Simulation summary

1. Si2CN4 (Aea2), -2.4% uniaxial strain along [100]: PET-MAD-S 1.6 (machine-learned potential) lowest zone-center optical phonon frequency (negative if imaginary) 107.6 cm^-1
2. ordered Cd0.5Hg0.5S (I-42d): DFT (r2SCAN) lowest zone-center optical phonon frequency (negative if imaginary) 28.58 cm^-1
3. AuPbBi (F-43m), lattice fixed to that of AuSnBi: rev-vdW-DF2 lowest zone-center optical phonon frequency (negative if imaginary) 80.22 cm^-1
4. In4TeSe2S (Cm): PET-MAD-S 1.6+D3(BJ) (machine-learned potential) lowest zone-center optical phonon frequency (negative if imaginary) 36.80 cm^-1
5. MgGa2Te4 (P-42m): SOGGA lowest zone-center optical phonon frequency (negative if imaginary) 46.39 cm^-1
6. IrRhSn4 (P4/mmm): DFT (PBEsol) lowest zone-center optical phonon frequency (negative if imaginary) 83.65 cm^-1, phonon-limited basal-plane resistivity at 300 K 15.91 μΩ cm, 300 K lattice-scattering resistivity along c 17.73 μΩ cm, λep 0.449, electronic MFP λe (T = 300 K) 8.665 nm
7. GaVO4 (I41/amd), lattice fixed to that of ScVO4: r²SCAN+D3(BJ)-ATM lowest zone-center optical phonon frequency (negative if imaginary) -96.43 cm^-1, direction-averaged optical dielectric constant 4.996, polarization-averaged long-wavelength refractive index 2.235, double refraction (ne − no) 0.052
8. SrCaNCl (R3m): DFT (PBEsol) lowest zone-center optical phonon frequency (negative if imaginary) 114.9 cm^-1, direction-averaged optical dielectric constant 4.816, polarization-averaged long-wavelength refractive index 2.194
9. Hg2Zn3S5 (R3m): SevenNet-l3i5 (machine-learned potential) lowest zone-center optical phonon frequency (negative if imaginary) 24.46 cm^-1
10. Cs2ZnGeTe4 (I-42m), lattice fixed to that of Cs2ZnSnTe4: hybrid DFT (HSE06) lowest zone-center optical phonon frequency (negative if imaginary) 31.89 cm^-1
11. ScCu4Ga (F-43m): vdW-DF-C09 lowest zone-center optical phonon frequency (negative if imaginary) 77.99 cm^-1
12. ordered In0.2Ga0.8P (I-4m2): r²SCAN+D4 lowest zone-center optical phonon frequency (negative if imaginary) 65.46 cm^-1, direction-averaged optical dielectric constant 9.424, polarization-averaged long-wavelength refractive index 3.070
13. Ga2AlP2As (P-3m1), at 1.5 GPa: MACE-MPA-0 (machine-learned potential) lowest zone-center optical phonon frequency (negative if imaginary) 89.77 cm^-1
14. ScZrRuCo (F-43m), lattice fixed to that of ScZrRuIr: DFT (PBEsol) lowest zone-center optical phonon frequency (negative if imaginary) 157.0 cm^-1
15. BaMgAsBr (P4/nmm), biaxially strained by -1% in the (110) plane: PET-OMAD-S (machine-learned potential) lowest zone-center optical phonon frequency (negative if imaginary) 46.83 cm^-1
16. ordered KSe0.75S0.25 (P3m1): MACE-MPA-0 (machine-learned potential) lowest zone-center optical phonon frequency (negative if imaginary) 39.56 cm^-1
17. ordered In0.2Al0.8Sb0.2As0.8 (Imm2): DFT (r2SCAN) lowest zone-center optical phonon frequency (negative if imaginary) 54.59 cm^-1, direction-averaged optical dielectric constant 9.336, polarization-averaged long-wavelength refractive index 3.055
18. TeSe3O12 (P2), +4.5% shear strain between [001] and [010]: DFT (r2SCAN) lowest zone-center optical phonon frequency (negative if imaginary) 76.81 cm^-1, direction-averaged optical dielectric constant 4.479, polarization-averaged long-wavelength refractive index 2.116
19. Nb2TaC3 (Immm): hybrid DFT (HSE06) lowest zone-center optical phonon frequency (negative if imaginary) 132.0 cm^-1
20. HfTe2 (P63mc), at 4.5 GPa: rVV10 lowest zone-center optical phonon frequency (negative if imaginary) 26.84 cm^-1
21. SnGeSi (P3m1), biaxially strained by +2% in the (0001) plane: hybrid DFT (HSE06) lowest zone-center optical phonon frequency (negative if imaginary) 49.38 cm^-1
22. VMo2S5Se (P3m1), lattice fixed to that of WMo2S5Se: r²SCAN+D3(BJ) lowest zone-center optical phonon frequency (negative if imaginary) 23.44 cm^-1
23. Ga2GeSe (I-42d): MACE-MPA-0+D3(BJ) (machine-learned potential) lowest zone-center optical phonon frequency (negative if imaginary) 46.74 cm^-1
24. In2TeS (Pmn21), -1% uniaxial strain along [001]: DFT (r2SCAN) lowest zone-center optical phonon frequency (negative if imaginary) 32.77 cm^-1, direction-averaged optical dielectric constant 9.520, polarization-averaged long-wavelength refractive index 3.086